Computed values

r²SCAN ΔSCF on HSE06 geometries gives a Si atom (bonded to 2 O at 1.64 to 1.66 Å, 1 Si at 2.31 Å and 1 Ge at 2.33 Å; bonded to the added O; 0.7 Å into the Si0.75Ge0.25 from the Si0.75Ge0.25/SiO2 interface at the channel's upper face) at a Si dangling bond (backed by one Ge, one O and one Si) with added OH (charge 0; 0.2 Å into the amorphous SiO2 from the Si0.75Ge0.25/SiO2 interface at the channel's upper face) in a stack of HfO₂/SiO₂ dielectric stack on the (001) surface of Si₀.₇₅Ge₀.₂₅ constrained in plane to the Si lattice constant (remark: atoms' shifts narrowly missed their lab check; one small model of the interface; the alloy is an ordered stand-in; the frozen core made Si's shifts 12% too large in test molecules) a Si 2p binding energy shift with respect to the same atom without the defect of 0.50 eV. PBEsol ΔSCF on HSE06 geometries gives a Si atom (bonded to 3 O at 1.66 to 1.71 Å and 1 Si at 2.48 Å; 1.3 Å from the defect's centre; 5.4 Å into the amorphous SiO2 from the interface) at an O vacancy (charge 0; 5.4 Å into the amorphous SiO2 from the interface) in a stack of SiO₂ on a 4H-SiC(11̄00) substrate (remark: atoms' shifts narrowly missed their lab check; one small model of the interface; the frozen core made Si's shifts 12% too large in test molecules) a Si 2p binding energy shift with respect to the same atom without the defect of -0.70 eV, a Si 2p initial-state shift referenced to the same atom without the defect of -0.19 eV and a final-state contribution to the Si 2p core-level shift relative to the same atom without the defect of -0.51 eV. r²SCAN ΔSCF on HSE06 geometries gives a Si atom (bonded to 1 O at 1.62 Å and 3 N at 1.75 to 1.77 Å; 3.6 Å from the defect's centre; 1.6 Å into the amorphous Si3N4 from the interface) at an N vacancy with added Cl (charge 0; 1.9 Å into the amorphous SiO2 from the interface) in a stack of SiO2 on Si3N4 (remark: atoms' shifts narrowly missed their lab check; one small model of the interface; atoms move off their sites; the frozen core made Si's shifts 12% too large in test molecules) a Si 2p binding energy shift with respect to the same atom without the defect of 0.25 eV. r²SCAN ΔSCF gives the N_C–C_Si complex in 4H-carborundum (4H polytype, charge -1, on the Si site with 4 C at 1.88 to 1.89 Å and the C site with 4 Si at 1.88 to 1.90 Å, atom: Si with 1 N at 1.77 Å and 3 C at 1.88 to 1.89 Å, 1.8 Å from the defect) (remark: such values missed their lab check; the frozen core may make Si's shifts 10 to 20% too large) a silicon 2p core-electron binding energy minus its value at the same site in the defect-free lattice of 0.00 eV, a Si 2p core-level binding energy shift relative to the average over Si sites in the perfect crystal of 0.02 eV, an initial-state term of ΔEB(Si 2p) (defective minus perfect crystal, same site) of -0.11 eV and a screening contribution to the Si 2p binding-energy shift with respect to the corresponding site in the pristine crystal of 0.11 eV. HSE06 ΔSCF predicts that a Si atom (bonded to 4 O at 1.60 to 1.63 Å; 3.7 Å from the defect's centre; 1.7 Å into the amorphous SiO2 from the interface) at interstitial H (charge 0; spin moment 1 μB; 2.0 Å into the amorphous SiO2 from the interface) in a stack of SiO₂ on (111)-oriented Si (remark: atoms' shifts narrowly missed their lab check; one small model of the interface; the mean of any spin-split line; a bond of the stack has broken; the frozen core made Si's shifts 12% too large in test molecules) has a Si 2p binding energy shift with respect to the same atom without the defect of 0.01 eV.